PET-OMat-S+D3(BJ) (machine-learned potential) predicts that ordered InSe$_{0.5}$S$_{0.5}$ (space group P$\bar{6}$m2) has a K$_{0}$ of 28 GPa.